DFT results

Compound; Case; Method; Remark; Energy difference between heaped or upright and flat-lying structures (former minus latter) [eV]
Nb_2 on low-temperature (α) cristobalite SiO₂(101), 4.9 F·nm⁻²; no chemical reaction with the support; PBEsol; "the same calculation in r2SCAN+rVV10 missed its lab check; rests on an intact structure that is metastable against reacting with the surface; the flat form isn't level"; 0.98
Re_2/β-Si₃N₄(101̄0) with surface NH₂ and NH densities of 4.5 and 4.5 nm⁻², respectively; no chemical reaction with the support; r²SCAN+rVV10; "this method missed its lab check; may include a change of the surface itself; the flat form isn't level"; 0.21